Computed values

We ran transition-state theory on optB88-vdW//r²SCAN+rVV10 (no better than guessing on published processes) on the initial uptake of MoO2Br2 after the inhibitor (dimethylamino)trimethylsilane (100 Pa; a full layer wherever it stays) on bare Mo(110) surface relative to amorphous SiO₂ with 4.1 OH nm⁻² (under 10 Pa of precursor) (remark: r2SCAN+rVV10 missed its lab check on sticking probabilities; first steps on ideal surfaces, not a film's selectivity; one patch of a glass that a learned potential made; the slab has a lower form; this approach missed its lab check on selectivity; uptake on Mo(110) may be too high) and found that its log10 of the uptake rate on Mo(110) over that on SiO2 (250 °C) is 13.2.